K₂SnTe₅ (space group I4/mcm, No. 140) by hybrid DFT (HSE06) -> computed band gap 1.40 eV
palladium dichloride (space group C2/m, No. 12) by DD-r2SCANH with spin-orbit coupling -> computed band gap 2.91 eV
SrIn₄ (space group R3̄m, No. 166) by DFT (r2SCAN) -> computed band gap 0.00 eV
Cs₂SrMgBi₂ (space group Ibam, No. 72) by hybrid DFT (HSE06) -> computed band gap 1.22 eV